Computed values

formula; space group; system; functional; remark; lowest plasmon energy for the most conductive or the average polarisation [eV]
WMn2; P63/mmc; -; r2SCAN, for the best-conducting or the mean polarisation; above a zero of ε1 at 0.22 eV that is too damped to count; 22.10
MgPd2Sn; Fm-3m; -; r2SCAN, for the best-conducting or the mean polarisation; -; 2.26
FeCo2Si6; P-3m1; -; r2SCAN, for the best-conducting or the mean polarisation; above a zero of ε1 at 2.15 eV that is too damped to count; 21.51
Ru7IrO16; Immm; -; r2SCAN, for the best-conducting or the mean polarisation; above a zero of ε1 at 0.52 eV that is too damped to count; 10.51
Ho8Bi3O8Te; P4/mmm; -; r2SCAN, for the best-conducting or the mean polarisation; -; 2.07
ordered Mg0.5Cd0.5; Pm-3m; -; r2SCAN, for the best-conducting or the mean polarisation; -; 9.04
Ti3Ta3N7; R3; -; r2SCAN, for the best-conducting or the mean polarisation; above a zero of ε1 at 0.30 eV that is too damped to count; 15.51
In3Se; R-3m; -; r2SCAN+rVV10, for the best-conducting or the mean polarisation; -; 12.66
CaHf3S6; C2/m; -; r2SCAN+rVV10, for the best-conducting or the mean polarisation; -; 1.69
K8TaMo7O24; P4/mmm; -; r2SCAN, for the best-conducting or the mean polarisation; -; 2.03
CaNd2NS2; P-3m1; -; r2SCAN, for the best-conducting or the mean polarisation; above a zero of ε1 at 1.31 eV that is too damped to count; 11.84
Cs8Po; I4/m; wavelength: 555, thickness: 200; r2SCAN, for the best-conducting or the mean polarisation; -; 1.93
trigonal IrTe2; -; wavelength: 633, thickness: 10; r2SCAN+D4, for the best-conducting or the mean polarisation; above a zero of ε1 at 1.95 eV that is too damped to count; 8.71
Cu9Zn2Si2; I-43m; -; r2SCAN, for the best-conducting or the mean polarisation; above a zero of ε1 at 0.46 eV that is too damped to count; 15.42
Mg4Ga2SiB2; P-6m2; -; r2SCAN, for the best-conducting or the mean polarisation; -; 15.10
YSc6Se8; Fm-3m; -; r2SCAN, for the best-conducting or the mean polarisation; -; 1.92
CsCl-type YSb; Pm-3m; -; r2SCAN+rVV10, for the best-conducting or the mean polarisation; above a zero of ε1 at 1.56 eV that is too damped to count; 15.35
Li2Hf3N4; R-3m; -; r2SCAN, for the best-conducting or the mean polarisation; -; 2.60
Mo8O15N; P1; -; r2SCAN, for the best-conducting or the mean polarisation; above a zero of ε1 at 2.11 eV that is too damped to count; 11.34
Ba3FeMoTcO9; P4mm; wavelength: 555, thickness: 200; r2SCAN, for the best-conducting or the mean polarisation; -; 0.85
Na12HfO6; R-3; -; r2SCAN, for the best-conducting or the mean polarisation; -; 1.90
Ta4Ag7Al29; P4/mmm; -; r2SCAN, for the best-conducting or the mean polarisation; -; 16.19
Mn2Si; P63/mmc; -; r2SCAN, for the best-conducting or the mean polarisation; above a zero of ε1 at 3.07 eV that is too damped to count; 19.97
Cu3SiS4; I-42m; -; r2SCAN, for the best-conducting or the mean polarisation; -; 1.34